Simulation summary

crystal & case & theory & remark & energy relative to the antipolar Pbca film [meV per formula unit] \\
\hline
tetragonal ZrO$_{2}$:Si (P42/nmc, Si at 6.25% of cations) & epitaxially strained to the (111) plane of the polar phase at -3% biaxial strain, in its own lowest-energy orientation, single Zr$_{30}$Si$_{2}$O$_{64}$ SQS & HSE06 on r2SCAN+rVV10 geometries & the same calculation in r2SCAN+rVV10 missed its lab check; the tetragonal cell is distorted, and is tetragonal only on average & -99.4 \\
Al-doped tetragonal (P42/nmc) HfO$_{2}$ with Al on 6.25% of cation sites and compensating vacancies on 1.56% of O sites & epitaxially strained to the (111) plane of the polar phase at -3% biaxial strain, in its own lowest-energy orientation, single Hf$_{30}$Al$_{2}$O$_{63}$ SQS & DFT-PBEsol & the same calculation in r2SCAN+rVV10 missed its lab check; the tetragonal cell is distorted, and is tetragonal only on average & -37.1 \\
Al-doped tetragonal (P42/nmc) ZrO$_{2}$ with Al on 6.25% of cation sites and compensating vacancies on 1.56% of O sites & epitaxially strained to the (111) plane of the polar phase at -3% biaxial strain, in its own lowest-energy orientation, single Zr$_{30}$Al$_{2}$O$_{63}$ SQS & r2SCAN+rVV10 & this method missed its lab check & -45.7 \\